Calculated properties

transition-state theory on rev-vdW-DF2//r2SCAN+rVV10 gives the etch step (*O)SiF2(CH3) + HF(g) + H2O(g) → *OH + H2O(g) + SiF3(CH3)(g) (HF breaking the last Si-O back bond, with H2O as the proton's relay) on α-cristobalite SiO2(101) with 4.9 single silanols per nm² (1.63 nm² cell) (remark: r2SCAN+rVV10 missed its lab check on barriers; the products lie above the transition state) a log10 of the rate constant of crossing the barrier in s⁻¹ (from the adsorbed state, 25 °C) of -4.0, a log10 of the rate constant of crossing the barrier in s⁻¹ (from the adsorbed state, 250 °C) of 3.0 and a log10 of the rate constant of crossing the barrier in s⁻¹ (from the adsorbed state, 600 °C) of 6.7.